[Stillinger-Weber (force field)] cadmium zinc sulfide (CdZnS2) (P3m1), P3m1 chemical order, 38% hetero-pairs: energy measured from that of the P3m1 ordering with an unlike-pair fraction of 25% = 0.184 meV/atom
[GGA-PBE] indium aluminum nitride (InAlN2) (P3m1), P3m1 chemical order, 38% hetero-pairs: energy measured from that of the P3m1 ordering with an unlike-pair fraction of 25% = -0.316 meV/atom
[PET-OMAD-S (machine-learned potential)] gallium aluminum nitride (GaAlN2) (P3m1), P3m1 chemical order, 12% hetero-pairs: energy measured from that of the P3m1 ordering with an unlike-pair fraction of 25% = -0.399 meV/atom
[PBEsol+D3(BJ)] Ga4TeSe2S (P3m1), P3m1 chemical order, 0% hetero-pairs: energy measured from that of the P3m1 ordering with an unlike-pair fraction of 25% = -0.131 meV/atom